{"formula": "monoclinic (P21/c) ZrO2 with Y on 12.5% of the cation sites and W on 6.25% of the cation sites", "case": "stress-free, one quasi-random Zr26Y4W2O64 cell", "xc": "r2SCAN meta-GGA", "mean static dielectric constant at fixed strain": 21.3, "ε_min^S (static, smallest principal value)": 16.9, "ε2^S (static, ε1^S ≤ ε2^S ≤ ε3^S, principal values)": 22.4, "highest principal static relative permittivity at constant strain": 24.4}
{"formula": "tetragonal polymorph of Hf0.5Zr0.5O2 (P42/nmc) with 3.12% of its cation sites taken by Gd and 3.12% by Ta", "case": "zero stress, one Hf15Zr15GdTaO64 special quasirandom structure (SQS)", "xc": "r2SCAN+rVV10", "remark": "this method missed its lab check; the cell is held, and may deform if free; functionals disagree widely", "mean static dielectric constant at fixed strain": 71.4, "ε_min^S (static, smallest principal value)": 18.3, "ε2^S (static, ε1^S ≤ ε2^S ≤ ε3^S, principal values)": 92.5, "highest principal static relative permittivity at constant strain": 103.3}
{"formula": "vacancy-compensated Ga-doped Pca2₁ Hf0.5Zr0.5O2, Ga on 18.8% of cation sites and vacancies on 4.69% of O sites", "case": "zero stress, one Hf13Zr13Ga6O61 special quasirandom structure (SQS)", "xc": "GGA-PBEsol", "mean static dielectric constant at fixed strain": 24.3, "ε11^S (static, a = long axis)": 22.2, "clamped static relative permittivity along b": 25.5, "static dielectric constant parallel to the polarization axis c at constant strain": 25.1}
{"formula": "MgO (halite structure)", "case": "(111) film at 0% biaxial strain, space group Fm-3m, pseudocubic axes a ≤ b ≤ c, single domain at 0 K and fixed strain", "xc": "r2SCAN+rVV10 with PBEsol's Born charges and ε∞", "remark": "not checked against measurements; r2SCAN+rVV10 misses the rise in permittivity seen in real (Be,Mg)O films", "Tr(ε_static)/3": 9.46, "static relative permittivity along the film normal": 9.45, "zero-frequency relative permittivity along a": 9.46, "static dielectric tensor component εbb": 9.46, "static permittivity parallel to the c axis": 9.46}
{"formula": "perovskite cell of 4 SrTiO3 units with co-substitution of 1 Sr by La and 1 Ti by Al", "case": "minimum-energy configuration among those sampled, fully optimized, P1 symmetry, a ≤ b ≤ c in pseudocubic notation, monodomain, clamped-cell response at 0 K", "xc": "GGA-PBEsol", "remark": "the same calculation in r2SCAN+rVV10 missed its lab check; functionals disagree on whether it's polar; the cell is polar, so this may be a frozen ferroelectric's response; omits the quantum motion that keeps real SrTiO3 non-polar", "Tr(ε_static)/3": 121, "zero-frequency relative permittivity along a": 105, "static dielectric tensor component εbb": 189, "static permittivity parallel to the c axis": 68.8}
{"formula": "tetragonal (P42/nmc) ZrO2 with Al on 18.8% of the cation sites and compensating vacancies on 4.69% of the O sites", "case": "stress-free, one quasi-random Zr26Al6O61 cell", "xc": "r2SCAN+rVV10", "remark": "this method missed its lab check; the tetragonal cell is distorted, and is tetragonal only on average", "mean static dielectric constant at fixed strain": 24.9, "ε_min^S (static, smallest principal value)": 20.2, "ε2^S (static, ε1^S ≤ ε2^S ≤ ε3^S, principal values)": 26.5, "highest principal static relative permittivity at constant strain": 28.1}
{"formula": "t-Hf0.5Zr0.5O2:Lu (P42/nmc) with 6.25% Lu on the cation sublattice and 1.56% charge-compensating V_O on the O sublattice", "case": "epitaxial constraint: polar phase (111), biaxial strain -2%, orientation of lowest energy for this phase, 1 SQS, Hf15Zr15Lu2O63", "xc": "DFT-LDA", "remark": "the same calculation in r2SCAN+rVV10 missed its lab check", "mean static dielectric constant at fixed strain": 34.5, "static ε^S33 in the film frame, fourfold axis at ~55° to the film normal": 41.3, "ε_min^S (static, smallest principal value)": 21.4, "ε2^S (static, ε1^S ≤ ε2^S ≤ ε3^S, principal values)": 32.9, "highest principal static relative permittivity at constant strain": 49.2}
{"formula": "P21/c monoclinic phase of HfO2 with La dopants at 6.25% of cation sites and charge-neutralizing O vacancies at 1.56% of sites", "case": "epitaxial constraint: polar phase (001), biaxial strain +2%, orientation of lowest energy for this phase, 1 SQS, Hf30La2O63", "xc": "r2SCAN meta-GGA", "remark": "not checked against measurements", "mean static dielectric constant at fixed strain": 18.9, "clamped out-of-plane static permittivity, with the long and twofold axes both in the film plane": 21.6, "average high-frequency dielectric constant ε∞": 4.51, "ε_min^S (static, smallest principal value)": 16.0, "ε2^S (static, ε1^S ≤ ε2^S ≤ ε3^S, principal values)": 19.0, "highest principal static relative permittivity at constant strain": 21.7}
{"formula": "Ce-doped t-Hf0.5Zr0.5O2 (P42/nmc, 37.5% Ce on cation sites)", "case": "zero stress, one Ce12Hf10Zr10O64 special quasirandom structure (SQS)", "xc": "HSE06 hybrid DFT", "remark": "the same calculation in r2SCAN+rVV10 missed its lab check; the tetragonal cell is distorted, and is tetragonal only on average", "mean static dielectric constant at fixed strain": 33.5, "ε_min^S (static, smallest principal value)": 25.0, "ε2^S (static, ε1^S ≤ ε2^S ≤ ε3^S, principal values)": 36.7, "highest principal static relative permittivity at constant strain": 38.7}
{"formula": "monoclinic (P21/c) Hf0.5Zr0.5O2 with W on 12.5% of the cation sites and compensating vacancies on 6.25% of the cation sites", "case": "stress-free, one quasi-random Zr14Hf12W4O64 cell", "xc": "DFT-LDA", "mean static dielectric constant at fixed strain": 19.3, "ε_min^S (static, smallest principal value)": 16.6, "ε2^S (static, ε1^S ≤ ε2^S ≤ ε3^S, principal values)": 19.5, "highest principal static relative permittivity at constant strain": 21.9}
{"formula": "tetragonal (P42/nmc) HfO2 with Sr on 3.12% of the cation sites and compensating vacancies on 1.56% of the O sites", "case": "stress-free, one quasi-random Hf31SrO63 cell", "xc": "DFT-LDA", "remark": "the same calculation in r2SCAN+rVV10 missed its lab check; the tetragonal cell is distorted, and is tetragonal only on average", "mean static dielectric constant at fixed strain": 29.8, "ε_min^S (static, smallest principal value)": 24.3, "ε2^S (static, ε1^S ≤ ε2^S ≤ ε3^S, principal values)": 30.2, "highest principal static relative permittivity at constant strain": 34.9}
{"formula": "monoclinic (P21/c) HfO2 with Sr on 3.12% of the cation sites and compensating vacancies on 1.56% of the O sites", "case": "clamped to the polar phase's (111) plane at -2% biaxial strain, in its own lowest orientation, one quasi-random Hf31SrO63 cell", "xc": "DFT-LDA", "remark": "not checked against measurements; the monoclinic phase is strongly distorted", "mean static dielectric constant at fixed strain": 22.6, "low-frequency clamped dielectric constant normal to the film, long axis at about 55° and twofold axis at about 55° to the normal, normal within its acute angle": 23.0, "average high-frequency dielectric constant ε∞": 4.94, "ε_min^S (static, smallest principal value)": 17.0, "ε2^S (static, ε1^S ≤ ε2^S ≤ ε3^S, principal values)": 22.0, "highest principal static relative permittivity at constant strain": 28.7}
{"formula": "P21/c-phase Hf0.75Zr0.25O2 with an uncompensated oxygen-vacancy concentration of 4.69% of oxygen sites", "case": "zero stress, one Hf24Zr8O61 special quasirandom structure (SQS)", "xc": "GGA-PBEsol", "remark": "not checked against measurements", "mean static dielectric constant at fixed strain": 19.3, "average high-frequency dielectric constant ε∞": 5.85, "ε_min^S (static, smallest principal value)": 15.7, "ε2^S (static, ε1^S ≤ ε2^S ≤ ε3^S, principal values)": 20.0, "highest principal static relative permittivity at constant strain": 22.1}
{"formula": "P21/c-Hf0.5Zr0.5O2", "case": "epitaxial constraint: polar phase (011), biaxial strain +3%, orientation of lowest energy for this phase, 1 SQS, Hf16Zr16O64", "xc": "GGA-PBEsol", "remark": "not checked against measurements", "mean static dielectric constant at fixed strain": 21.4, "static permittivity normal to the film (at fixed strain, with its long axis at about 45° to the film's normal, its twofold axis in the film's plane and the normal within its obtuse angle)": 22.0, "average high-frequency dielectric constant ε∞": 5.35, "ε_min^S (static, smallest principal value)": 17.9, "ε2^S (static, ε1^S ≤ ε2^S ≤ ε3^S, principal values)": 23.1, "highest principal static relative permittivity at constant strain": 23.3}
{"formula": "P21/c monoclinic phase of Hf0.5Zr0.5O2 with Mg dopants at 3.12% of cation sites and charge-neutralizing O vacancies at 1.56% of sites", "case": "epitaxial constraint: polar phase (111), biaxial strain -2%, orientation of lowest energy for this phase, 1 SQS, Zr16Hf15MgO63", "xc": "GGA-PBEsol", "remark": "not checked against measurements; the monoclinic phase is strongly distorted", "mean static dielectric constant at fixed strain": 22.3, "low-frequency clamped dielectric constant normal to the film, long axis at about 55° and twofold axis at about 55° to the normal, normal within its acute angle": 21.5, "average high-frequency dielectric constant ε∞": 5.06, "ε_min^S (static, smallest principal value)": 16.9, "ε2^S (static, ε1^S ≤ ε2^S ≤ ε3^S, principal values)": 21.6, "highest principal static relative permittivity at constant strain": 28.5}
{"formula": "tetragonal ZrO2 (P42/nmc)", "case": "in-plane lattice fixed to the polar phase's (001) plane at -3% biaxial strain, most stable orientation of this phase", "xc": "DFT-LDA", "remark": "the same calculation in r2SCAN+rVV10 missed its lab check", "mean static dielectric constant at fixed strain": 34.2, "out-of-plane static dielectric constant at fixed strain, with the fourfold axis along the film normal": 19.7, "ε_min^S (static, smallest principal value)": 19.7, "ε2^S (static, ε1^S ≤ ε2^S ≤ ε3^S, principal values)": 38.3, "highest principal static relative permittivity at constant strain": 44.7}